Calculated properties

Within r2SCAN+rVV10, Ga4GeSb2Te (I-42m) is found to have an axial strain ε_a (%) at a volume strain of 1% of 0.34 and a percent c-axis strain at 1% volumetric strain of 0.32.

Zr2Si (I4/mcm, tetragonal) was studied in r²SCAN, where its axial strain ε_a (%) at a volume strain of 1% equals 0.34 and its percent c-axis strain at 1% volumetric strain equals 0.33.

BeSeO3·H2O (P212121, orthorhombic) was studied in r²SCAN, where its axial strain ε_a (%) at a volume strain of 1% equals 0.70, its Δb/b (%) per 1% ΔV/V equals 0.26 and its percent c-axis strain at 1% volumetric strain equals 0.04.

SrHfO3 (Imma, orthorhombic) was studied in r²SCAN, where its axial strain ε_a (%) at a volume strain of 1% equals 0.36, its Δb/b (%) per 1% ΔV/V equals 0.38 and its percent c-axis strain at 1% volumetric strain equals 0.26.

α-Al2O3 was studied in r²SCAN, where its axial strain ε_a (%) at a volume strain of 1% equals 0.32 and its percent c-axis strain at 1% volumetric strain equals 0.35.

Gd3ScO6 (Cmc21, orthorhombic) was studied in r²SCAN, where its axial strain ε_a (%) at a volume strain of 1% equals 0.37, its Δb/b (%) per 1% ΔV/V equals 0.35 and its percent c-axis strain at 1% volumetric strain equals 0.28.

Within r²SCAN, CuAl2AsSe2 (I-4m2, tetragonal) is found to have an axial strain ε_a (%) at a volume strain of 1% of 0.32 and a percent c-axis strain at 1% volumetric strain of 0.36.

Within r²SCAN, KSr(CO3)F (P-6m2) is found to have an axial strain ε_a (%) at a volume strain of 1% of 0.33 and a percent c-axis strain at 1% volumetric strain of 0.35.